DFT results

Formula; Symmetry; System; Method; Remark; Result
AgIn4; R-3m, no. 166; -; optB88-vdW; doubtful: it includes the strain energy of another functional's geometry; ΔE_f 0.04 eV/atom
Ge3Si2C; P3m1, no. 156; uniaxially strained by -1.5% along [0001]; PET-OMAD-S (machine-learned potential); -; "E(ε) − E(0) 2.452 meV per atom; uniaxial stress σ (positive in tension) -2.985 GPa"